r2SCAN meta-GGA predicts that a Hg substitutional on Al (site 1 of 2) in Ga3Al2BAs6 (space group P3m1) (1 of 6 replaced) has a substitution energy of 2.29 eV.

SevenNet-0 (machine-learned potential) gives Ba2CaRuO6 (space group Fm-3m) (remark: not the ground state) a longitudinal speed of sound in a polycrystal of 5.426 km/s, a transverse speed of sound in a polycrystal of 2.941 km/s and an elastic Debye temperature of 395.7 K.

r2SCAN meta-GGA gives a Pt substitutional on Li in LiSr2SiO4F (space group P21/m) (1 of 4 replaced) a net spin moment of the cell of 1 μB and a largest spin moment on one atom of 0.544 μB.

DFT (PBEsol) predicts that a (100)-oriented surface of Ca6ZnGa (space group I4/mmm) (film 13.1 angstroms in thickness) has a density of states within about 0.2 eV of the Fermi level of 0.940 states/eV per atom.

TM gives In2S2Se (space group C2/c) a calculated band gap of 0.38 eV.

PBEsol+DMFT gives PdPt3Te5Se3 (space group R3) a calculated band gap of 0.00 eV.

DFT (PBEsol) gives a neutral O vacancy (site 8 of 8) in NbV3O8 (space group Pm) (24-atom cell) a density of states within about 0.4 eV of the Fermi level of 0.386 states/eV per atom, a spin polarisation near the Fermi level of 65.94 %, a net spin moment of the cell of 7.927 μB and a largest spin moment on one atom of 1.112 μB.

r2SCAN-L predicts that CrRh3 (space group P63/mmc) (remark: doubtful: it includes the strain energy of another functional's geometry) has a formation energy of -0.09 eV per atom.

DFT-LDA predicts that HgZn4SSe4 (space group F222) has a calculated band gap of 0.66 eV.

PET-OMAD-S (machine-learned potential) predicts that neutral Nb on the Mg site in MgNb2Ir3 (space group P4/mmm) (24-atom supercell, elemental reference states) has a formation energy of -0.38 eV.

DFT (PBEsol) predicts that a Ru substitutional on Ag in chalcopyrite AgAlSe2 (1 of 10 replaced) has a net spin moment of the cell of 3 μB and a largest spin moment on one atom of 1.829 μB.

HSE06 hybrid DFT gives a (11-20)-oriented surface of Ba2PtAl (space group R3m) (film 8.9 angstroms in thickness) a density of states within about 0.2 eV of the Fermi level of 0.539 states/eV per atom.

rVV10 predicts that TaBSe (space group R-3m) has a density of states within about 0.4 eV of the Fermi level of 0.208 states/eV per atom.

PET-OMat-S+D3(BJ) (machine-learned potential) predicts that In2SnSe (space group I-42d) (remark: without LO-TO splitting) has a highest zone-center phonon frequency of 187 cm⁻¹.

HSE06 hybrid DFT gives a (010)-oriented surface of Ba2HgO2Br2 (space group C2/m) (film 10.6 angstroms in thickness) a mean distance to the nearest neighbour of 2.516 Å, a distance between the film's outermost nuclei of 8.622 Å and a shortest distance between two atoms of 1.962 Å.

mBEEF predicts that Ir7Ga (space group Fm-3m) has a formation energy of -0.09 eV per atom.

HSE06 hybrid DFT predicts that a Cs substitutional on K in K2P2O5F2 (space group C2/c) (1 of 8 replaced) has a calculated widest gap near the Fermi level of 6.847 eV and a calculated gap between filled and empty levels of 6.847 eV.

optB88-vdW gives a (101)-oriented surface of PtTe (space group P42/mmc) (film 10.2 angstroms in thickness) (remark: doubtful: it includes the strain energy of another functional's geometry) a surface energy of 0.67 J/m².

rev-vdW-DF2 predicts that a (100)-oriented surface of BaCuBSe3 (space group C2/m) (film 5.1 angstroms in thickness) has a calculated band gap of 0.92 eV.

PET-OMat-S (machine-learned potential) gives Ti3RhCo5Ir3 (space group P2/m) a formation energy of -0.47 eV per atom.

HSE06 hybrid DFT predicts that a thin film exposing the (11-20) face of AlB2 (approx. thickness 8 Å, Zr instead of the outermost Al) has a work function of 3.82 eV.

DFT (PBEsol) gives a Cl substitutional on S (2-fold site) in RbFeS2 (space group C2/m) (1 of 20 replaced) a lattice constant a of 8.494 Å, a lattice constant b of 11.44 Å, a lattice constant c of 5.158 Å, a mean distance from the doped site to its 2 nearest neighbours of 2.289 Å and a change in volume per atom of 0.725 %.

WC gives a (001)-oriented surface of Sc5GeS4 (space group I4/m) (film 10.4 angstroms in thickness) a work function of 3.24 eV.

DFT (PBEsol) predicts that a (110)-oriented surface of RbAlO2 (space group I-42d) (film 4.0 angstroms in thickness) has an electron affinity of 2.00 eV.

HISS gives neutral In on the Co site in InCoF6 (space group R-3) (calculated in a cell of 32 atoms) a net spin moment of the cell of 12 μB and a largest spin moment on one atom of 3.391 μB.

r2SCAN+SOC predicts that a (100)-oriented surface of Hf2In5 (space group P4/mbm) (film 15.3 angstroms in thickness) has a work function of 3.85 eV.

DFT (PBEsol) predicts that neutral C on the N site (site 5 of 5) in Ti5NbCN5 (space group P3m1) (48-atom supercell, elemental reference states) has a formation energy of 1.75 eV.

optB88-vdW predicts that a (001) film of La2SnO (about 9 Å thick (on the ordered crystal's own axes), with Lu for the outermost La) has a density of states within about 0.2 eV of the Fermi level of 0.290 states/eV per atom.

DFT (PBEsol) predicts that CoSn2 (space group I4/mcm) has a density of states within about 0.2 eV of the Fermi level of 0.493 states/eV per atom.

HSEsol gives a (100)-oriented surface of PtCuAl4 (space group C2/m) (film 20.2 angstroms in thickness) a work function of 4.23 eV.

r2SCAN meta-GGA predicts that a Cr substitutional on Si in BaSi2 (space group P6/mmm) (1 of 24 replaced) has a lattice constant a of 4.135 Å, a lattice constant c of 5.140 Å, a mean distance from the doped site to its 3 nearest neighbours of 2.462 Å and a change in volume per atom of 1.570 %.

r2SCAN meta-GGA predicts that a neutral Au vacancy in NaAuO2 (space group Cmcm) (48-atom supercell, elemental reference states) has a formation energy of 3.57 eV.